Calculated properties

[TASK] C on Si's site near the interface of nitrided SiO2 on the polar faces of 4H-SiC, 6.4 Å into the 4H-SiC from interface 2, the C face, (000-1), of 4H-SiC against nitrided SiO2, at a site bonded to 4 C (remark: one site in one model; shallow levels aren't counted): charge state of lowest formation energy for EF from Ev to Ec of 4H-SiC = 0.00 e